First-principles data

r2SCAN predicts that orthorhombic ZrIr (space group #63) (remark: not checked against measurements) has a G/A (ballistic) across (111) of 0.548 ×10¹⁵ S/m² and an average Sharvin conductance per unit area over all plane orientations of 0.434 ×10¹⁵ S/m².
optB88-vdW//r2SCAN+rVV10 gives the reaction Si-H* + Mo(PhEt)2 → Si-Mo(PhEt)(PhEt·H)* (Mo(PhEt)2 = bis(ethylbenzene)molybdenum) on H-passivated Si(100)-2×1 with each dimer atom bonded to one H (surface cell area 1.18 nm²) (remark: not checked against measurements; a structure isn't fully relaxed) a ΔEr for forming the adsorbed products from the non-interacting reactants of -0.12 eV.
r2SCAN+rVV10 predicts that monoclinic Hf0.25Zr0.75O2 (P21/c) with uncompensated O vacancies on 1.56% of O sites (unstressed, disorder represented by a single Zr24Hf8O63 quasirandom cell) has a mean Z* of Hf of 5.25 e, a mean Z* of Zr of 5.21 e and a mean Z* of O of -2.65 e.
r2SCAN + a Boltzmann size-effect model predicts that V2AlC MAX phase (space group P63/mmc) ((10-11) top surface, current in that plane and perpendicular to [-12-10], single crystal with fully diffuse surfaces) (remark: not checked against measurements; its bulk resistivity comes from a calculation that missed its lab check) has a ρ_film (5 nm, 295 K) of 94.6 μΩ·cm, a ρ_film (10 nm, 295 K) of 76.9 μΩ·cm and a ρ_film (20 nm, 295 K) of 67.5 μΩ·cm.